Simulation summary

Pt(MeCp)Me3 adsorbed on a free monolayer of WSe2, molecularly adsorbed at 0.66 per nm² / r2SCAN+rVV10 / shortest non-bonded adsorbate H to surface Se distance: 2.92 Å